- underdense amorphous InGaZnO4 of density 5.24 g/cm³, In atom (bonded to 5 O at 2.08 to 2.16 Å), defect-free, melt-quenched sample 4: HSE06 on r2SCAN geometries (remark: such values missed their lab check, which had only other elements; a learned potential made the glass) quadrupole coupling C_Q of ¹¹⁵In 120 MHz